Calculations on the Cu interstitial in type-II clathrate Ge with r²SCAN with HSE06 band edges yield a (+/0) CTL above the VBM of 1.40 eV and a (+/0) CTL below the CBM of 0.02 eV.